Calculated properties

Task: estimate the DFT-PBE result for the (100) surface of ordered PtGe0.5Si0.5 [#31] (7.2 Å film).
Answer: vacuum work function 4.8 eV

Task: estimate the DFT-r2SCAN result for the Zr_Hf defect in NbHfC2 [#47] (under +0.8% of biaxial strain in the (100) plane ({110} on the underlying cubic axes), 1 in 8) (remark: doubtful: it includes the strain energy of another functional's geometry).
Answer: energy of substitution 0.2 eV

Q: What does DFT-PBEsol give for CdAl2SnSb4 [Cm]?
A: The formation energy from the elements is 0.0 eV per atom.

Q: What does DFT-PBEsol give for IrNiSi2 [Pmm2] (remark: without LO-TO splitting)?
A: The top zone-centre optical mode is 400 cm-1.